{"compound": "amorphous 5:1:6 indium-gallium-zinc oxide", "system": "O atom (bonded to 1 In, 1 Ga and 1 Zn; 2.83 Å from the defect) at an O vacancy holding two H (charge +2; as one H on metal and a hydroxyl; the missing O was bonded to 4 Zn; nearest metals Zn at 1.9 Å, Zn at 1.9 Å, Zn at 2.0 Å, Zn at 2.0 Å and Ga at 3.6 Å)", "method": "HSE06 on r2SCAN geometries", "remark": "such values missed their lab check; a learned potential made the glass", "quadrupole coupling C_Q of ¹⁷O [MHz]": 5.02}
{"compound": "amorphous In-Ga oxide (In:Ga = 2:1)", "system": "O atom (bonded to 4 In; 3.32 Å from the defect) at an O vacancy (charge 0; the missing O was bonded to 1 In and 2 Ga; nearest metals Ga at 1.7 Å, Ga at 2.0 Å, In at 2.4 Å, In at 2.9 Å and Ga at 3.7 Å)", "method": "HSE06 on r2SCAN geometries", "remark": "such values missed their lab check; a learned potential made the glass; it may ionize in a larger cell; the sign means little, as η is near 1", "quadrupole coupling C_Q of ¹⁷O [MHz]": -2.32}
{"compound": "amorphous In-Ga-Zn oxide (In:Ga:Zn = 3:1:2)", "system": "O atom (bonded to 1 In, 1 Ga and 1 Zn; 3.06 Å from the defect) at an O vacancy with one H 2.1 Å away (charge -1; as H on metal; the missing O was bonded to 3 In; the metals nearest to the vacant site are In at 1.8 Å, In at 2.1 Å, In at 2.5 Å, In at 3.7 Å and In at 3.7 Å)", "method": "HSE06 on r2SCAN geometries", "remark": "such values missed their lab check; a learned potential made the glass; the structure isn't a minimum in HSE06; it may ionize in a larger cell; metals trap two of the electrons, and in HSE06 such forms are almost never as stable as charge +1", "quadrupole coupling C_Q of ¹⁷O [MHz]": -4.66}
{"compound": "In2O3 with an amorphous structure", "system": "O atom (bonded to 4 In; 2.59 Å from the defect) at an O vacancy holding two H (charge 0; as two H on metals; the missing O was bonded to 4 In; nearest metals In at 2.1 Å, In at 2.2 Å, In at 2.4 Å, In at 2.9 Å and In at 3.9 Å)", "method": "DFT (r2SCAN)", "remark": "such values missed their lab check; a learned potential made the glass", "quadrupole coupling C_Q of ¹⁷O [MHz]": 2.53, "field-gradient asymmetry η": 0.30}
{"compound": "amorphous 1:1:4 indium-gallium-zinc oxide", "system": "O atom (bonded to 1 In and 3 Zn; 3.83 Å from the defect) at interstitial H (charge +1; as a hydroxyl; nearest metals Zn at 2.3 Å, Ga at 2.6 Å, Ga at 2.7 Å, In at 2.9 Å and Zn at 2.9 Å)", "method": "LAK on r2SCAN geometries", "remark": "such values missed their lab check; a learned potential made the glass; the sign means little, as η is near 1", "quadrupole coupling C_Q of ¹⁷O [MHz]": -1.28}
{"compound": "In-Ga-O in the amorphous phase (In:Ga at. ratio 1:2)", "system": "O atom (bonded to 1 In and 2 Ga at 1.84 to 2.14 Å), quenched sample no. 6, free of defects", "method": "DFT (r2SCAN)", "remark": "such values missed their lab check; a learned potential made the glass", "quadrupole coupling C_Q of ¹⁷O [MHz]": 6.60, "field-gradient asymmetry η": 0.52}
{"compound": "amorphous 2:3:1 indium-gallium-zinc oxide", "system": "O atom (bonded to 1 In and 2 Ga; 3.38 Å from the defect) at interstitial H (charge -1; as H on metal; nearest metals In at 1.7 Å, Zn at 2.7 Å, Zn at 2.9 Å, Ga at 3.3 Å and Ga at 3.8 Å)", "method": "HSE06 on r2SCAN geometries", "remark": "such values missed their lab check; a learned potential made the glass; usually not the lowest form at this charge; includes a lasting rearrangement of the glass", "quadrupole coupling C_Q of ¹⁷O [MHz]": 6.28}
{"compound": "amorphous 1:4:1 indium-gallium-zinc oxide", "system": "O atom (bonded to 1 In, 1 Ga and 1 Zn at 1.84 to 2.00 Å), quenched sample no. 6, free of defects", "method": "HSE06 on r2SCAN geometries", "remark": "such values missed their lab check; a learned potential made the glass", "quadrupole coupling C_Q of ¹⁷O [MHz]": 5.58}